[DFT (PBEsol)] Pb3Zn2S5 (I-4m2): extinction coefficient at 193 nm = 1.830
[r2SCAN meta-GGA] NiAs-type BaO (P63/mmc) (remark: doubtful: two programs disagree under PBEsol): extinction coefficient at 193 nm = 0.919
[DFT (PBEsol)] BaSrAgAs (F-43m): extinction coefficient at 193 nm = 1.658, birefringence (extraordinary less ordinary index) = 0.000
[HSE06 hybrid DFT] AuRhO2 (R-3m), +5.4% shear strain between [1-100] and [0001] (remark: doubtful: two programs disagree under PBEsol): extinction coefficient at 193 nm = 1.754